Li2MgHf2N4 [P3m1, trigonal] by r2SCAN -> mass density 7.51 g/cm3, energy relative to the most stable decomposition products 89 meV atom⁻¹, E_coh 5.52 eV per atom
La3AlBr3 [I4_132, cubic] by HSE06 -> calculated band gap Eg 0.00 eV